{"compound": "SiBr3N(CH3)2/MoSi2(10-11) (hexagonal phase, Si termination)", "method": "optB88-vdW//rev-vdW-DF2", "remark": "the same calculation in rev-vdW-DF2 missed its lab check", "binding energy to the surface (negative if bound) [eV]": -0.88, "formation energy referenced to gas-phase CH4, NH3, SiH4, HBr and H2 [eV]": -1.95}
{"compound": "wurtzite AlN", "space_group": "P63mc", "system": "Na on Al's site, charge -2, no free-carrier scattering, 1e20 defects/cm³", "method": "r²SCAN + T-matrix and Boltzmann transport", "remark": "this method missed its lab check on dopants that give free carriers; the defect's scattering is probably a little low", "mean defect-induced phonon scattering rate at 2 THz [ns⁻¹]": 0.50, "mean defect-induced phonon scattering rate at 3 THz [ns⁻¹]": 2.8, "mean defect-induced phonon scattering rate at 4 THz [ns⁻¹]": 12, "mean defect-induced phonon scattering rate at 6 THz [ns⁻¹]": 180, "mean defect-induced phonon scattering rate at 8 THz [ns⁻¹]": 110, "mean defect-induced phonon scattering rate at 12 THz [ns⁻¹]": 100}
{"compound": "ScPdGe", "space_group": "P-62m, hexagonal", "system": "r2SCAN-optimized geometry", "method": "r²SCAN with spin–orbit coupling + Boltzmann transport with a constant mean free path", "remark": "the same calculation in r2SCAN missed its lab check", "ordinary RH (B ∥ a, B → 0, 295 K) [×10⁻¹⁰ m³/C]": 0.563, "low-field ordinary Hall coefficient RH at 295 K for B ∥ c [×10⁻¹⁰ m³/C]": 0.366, "orientation-averaged normal Hall coefficient at 295 K (low field, negative for n-type conduction) [×10⁻¹⁰ m³/C]": 0.497}
{"compound": "wurtzite gallium nitride", "space_group": "P63mc, hexagonal", "system": "Mn replacing Ga (Mn_Ga), isotropic average, -1 charge state, 5 unpaired spins, electron-phonon scattering not included", "method": "HSE06 (partly with r²SCAN force constants) + T-matrix and Boltzmann transport", "remark": "the same calculation in r2SCAN missed its lab check on dopants that give free carriers; the defect's scattering is probably a little low; leaves out scattering by the defect's spin or reorientation", "lattice contribution to the thermal conductivity at 300 K with 1 × 10¹⁷ defects per cm³ [W/m-K]": 238, "lattice thermal conductivity at 300 K for a defect concentration of 1 × 10¹⁸ cm⁻³ [W/m-K]": 238, "lattice thermal conductivity (LTC) with 1 × 10^19 defects/cm^3 at T = 300 K [W/m-K]": 229, "lattice contribution to the thermal conductivity at 300 K with 1 × 10²⁰ defects per cm³ [W/m-K]": 178, "κph (T = 300 K, n_def = 1 × 10²¹ cm⁻³) [W/m-K]": 82.4}